LiCmP4O12 [C2/c]
functional: DFT-r2SCAN
spin splitting between the valence band edges: 0.95 eV
width of the fully spin-polarized energy window above the CBM: 0.98 eV

BiGa [Fm-3m]
functional: r²SCAN+rVV10
CIELAB lightness L*: 96
CIELAB a* (+ red, − green): 0.00
b*: 0.00
CIE 1976 a,b chroma: 1